DFT results

According to revPBE, dhcp Al (space group P63/mmc) has a density of states within about 0.2 eV of the Fermi level of 0.414 states/eV per atom and a mean Fermi velocity of 13.01 10⁵ m/s.
At the LDA level, rock-salt lanthanum monoarsenide (space group Fm3̄m) (under biaxial strain of -3.6% in the (001) plane) (remark: doubtful) shows a density of states within about 0.2 eV of the Fermi level of 0.139 states/eV per atom.
According to LDA (VWN), CdSnSTe (space group P3m1) (on the lattice of CdHgSTe) (remark: doubtful) has a density of states within about 0.2 eV of the Fermi level of 0.118 states/eV per atom.
According to PBE, Eu₂SeTe (space group P4/mmm) (remark: doubtful) has a density of states within about 0.2 eV of the Fermi level of 0.637 states/eV per atom and a spin polarisation near the Fermi level of 82.63 %.
At the revPBE level, In₂TiMoO₆ (space group P4/mmm) (remark: doubtful) shows a density of states within about 0.2 eV of the Fermi level of 0.476 states/eV per atom.
According to LAK, niobium hemicarbide (Nb₂C) (space group P3̄m1) (external pressure of 3 GPa) has a density of states within about 0.2 eV of the Fermi level of 0.282 states/eV per atom and a mean Fermi velocity of 3.740 10⁵ m/s.
At the r2SCAN level, rock-salt vanadium(III) nitride shows a density of states within about 0.2 eV of the Fermi level of 0.817 states/eV per atom and a mean Fermi velocity of 4.337 10⁵ m/s.
At the AM05 level, Ni4Al2BiSb (space group Pm) (-1% uniaxial strain along [001]) shows a density of states within about 0.2 eV of the Fermi level of 0.463 states/eV per atom, an energy relative to the unstrained cell of 0.404 meV/atom and a uniaxial stress, positive in tension of -0.847 GPa.
At the PBE level, SbGaAs₂ (space group P3m1) shows a density of states within about 0.2 eV of the Fermi level of 0.165 states/eV per atom and a mean Fermi velocity of 5.605 10⁵ m/s.
According to PBEsol, Fe₄RhCo₃ (space group P4/mmm) has a density of states within about 0.2 eV of the Fermi level of 0.814 states/eV per atom, a spin polarisation near the Fermi level of -60.97 %, a shear modulus (Hill average) of 90.52 GPa, a Young's modulus (Hill average) of 238.8 GPa, an elastic constant C11 of 369.3 GPa and an elastic constant C12 of 96.81 GPa.
At the PBE level, Pd₆GeSi₂ (space group P6̄) shows a density of states within about 0.2 eV of the Fermi level of 0.246 states/eV per atom.
At the r2SCAN level, HfNiSi₂ (space group Pmma) shows a density of states within about 0.2 eV of the Fermi level of 0.364 states/eV per atom.
According to PBE, SrCaCu₂Se₄ (space group P4/mmm) (under biaxial strain of -2.25% in the (100) plane) has a density of states within about 0.2 eV of the Fermi level of 0.326 states/eV per atom, an energy relative to the unstrained cell of 6.189 meV/atom and a mean in-plane stress, positive in tension of -1.827 GPa.
At the PBEsol level, Ru2PtNi (space group P2/m) shows a density of states within about 0.2 eV of the Fermi level of 1.552 states/eV per atom and a mean Fermi velocity of 2.992 10⁵ m/s.
According to PBE, HfIr₂NiSi₄ (space group Pm) (under biaxial strain of +1.6% in the (010) plane, other dimensions fixed) has a density of states within about 0.2 eV of the Fermi level of 0.522 states/eV per atom, an energy relative to the unstrained cell of 7.320 meV/atom and a mean in-plane stress, positive in tension of 4.825 GPa.
At the PW91 level, Mg₄CuSe₅ (space group I4/mmm) shows a density of states within about 0.2 eV of the Fermi level of 0.318 states/eV per atom.